Simulation summary

Formula, Space group, Case, Method, Remark, Result
MgCu₂Cl₆, "C2/m, No. 12", -, r2SCAN+rVV10, -, largest spin moment on one atom 0.600 μB
NaFeH₃, "P6₃/mmc, No. 194", ↑↑ spin arrangement, r2SCAN, doubtful: the result may have an error that comes from the set-up or the analysis, largest spin moment on one atom 1.780 μB
cesium hexafluoromanganate(IV) (Cs₂MnF₆), "P3̄m1, No. 164", (0001) in-plane biaxial strain of -1%, HSE06, -, largest spin moment on one atom 2.883 μB
Ca2VO4, I-42d, spins ferromagnetic, MS2, -, largest spin moment on one atom 0.902 μB; median energy of the optical transitions 7.569 eV
MgMnSe₂, "P4̄m2, No. 115", -, r2SCAN, -, largest spin moment on one atom 4.316 μB
Cu2CdSnO4, Imm2, -, r2SCAN, not the ground state, largest spin moment on one atom 0.603 μB
VGeO₄, "I4̄, No. 82", -, HSE06, -, largest spin moment on one atom 0.798 μB
Ag₂RuBr₆, "R3̄, No. 148", -, HSE06, -, largest spin moment on one atom 1.567 μB
KNiGaF₆, "P312, No. 149", ↑↑ spin arrangement, HSEsol, -, largest spin moment on one atom 1.780 μB
Cu₂MnHfS₄, "I4̄2m, No. 121", (010) in-plane biaxial strain of +2%, LDA+U, -, largest spin moment on one atom 4.493 μB
ferrous pyrophosphate (Fe₂P₂O₇), "P2₁/c, No. 14", -, TASK, -, largest spin moment on one atom 3.775 μB
BaYb2NiO5, Immm, -, r2SCAN, 4f moments left out, largest spin moment on one atom 1.640 μB
BaRuF6, R-3m, -, r2SCAN, -, largest spin moment on one atom 1.628 μB
NpPd2Si2, I4/mmm, -, PBEsol+SOC, -, "largest spin moment on one atom 3.168 μB; largest orbital moment on one atom, in size 3.111 μB"
HfZrVSe6, P312, -, HSE06, -, largest spin moment on one atom 1.765 μB
NaRuO₃, "R3̄c, No. 167", -, AM05, not the ground state; doubtful, largest spin moment on one atom 0.319 μB